Calculated properties

1. monoclinic MgNi$_{5}$AsP in C2/c: vdW-DF3-opt1 average DOS within approximately ±0.4 eV of the Fermi level 0.595 states/eV per atom
2. trigonal FeCo$_{3}$ in P$\bar{3}$m1, ruthenium at the iron position (Ru$_\text{Fe}$), 12.5% Ru: PBEsol+DMFT maximum long-time d-shell magnetic moment in the paramagnetic phase 0.648 Bohr magnetons, maximum equal-time d-shell moment 1.912 Bohr magnetons
3. tetragonal Mn$_{2}$GaGe in I4mm, (1 1 0) surface, 3.8 Å film: hybrid DFT (HSE06) average DOS within approximately ±0.2 eV of the Fermi level 0.320 states/eV per atom, degree of spin polarisation around E$_{F}$ 15.95 %, highest spin moment of any atom 4.267 Bohr magnetons
4. orthorhombic Mg$_{4}$La$_{2}$RhAg in Amm2, potassium at the lanthanum position (K$_\text{La}$) (13-fold site), 1 in 8: r2SCAN+SOC average DOS within approximately ±0.4 eV of the Fermi level 0.572 states/eV per atom
5. Sb6S2Te7 in C2/m, P substituting for Te (site 2 of 4), 1 in 21: hybrid DFT (HSE06) calculated gap between the highest occupied and lowest unoccupied levels 0.000 eV
6. C15 NbCr$_{2}$, copper at the niobium position (Cu$_\text{Nb}$), 1 in 8: DFT (r2SCAN) cell parameter a 6.873 Å, average distance from the impurity site to the 16 nearest atoms 2.843 Å, relative change in volume per atom -1.756 %
7. tetragonal Ti$_{4}$AuGa$_{3}$ in P4/mmm, tin at the gallium position (Sn$_\text{Ga}$) (site 2 of 2), 1 in 12: DFT-PBEsol average DOS within approximately ±0.4 eV of the Fermi level 0.780 states/eV per atom
8. monoclinic ordered Sn$_{0.125}$Ge$_{0.75}$Si$_{0.125}$ in Cm, neutral silicon monovacancy (V$_\text{Si}$) (next to 4 Ge), 48-atom cell: optB86b-vdW (remark: doubtful: a label or description may not fit the structure that was computed) average DOS within approximately ±0.4 eV of the Fermi level 0.148 states/eV per atom